Ga3NiZr3 (C2/m, monoclinic), face: (2 0 -1), rich: Ga by r2SCAN => γ_(20−1) (most stable termination, Ga-rich limit) 1.46 J/m^2